formula, theory, remark, result
cubic TiRu(110)/orthorhombic BaAg2(112) stack, r2SCAN+rVV10, -, interface separation energy 2.22 J/m²; closest atomic contact across the interface 2.65 Å; Φ(film) − Φ(substrate) 1.70 eV
hexagonal V2AlC(10-10)/tetragonal CdZnTe2(100) [zincblende (110)] stack, r2SCAN+rVV10, this method failed a lab check: work of separation, interface separation energy 0.92 J/m²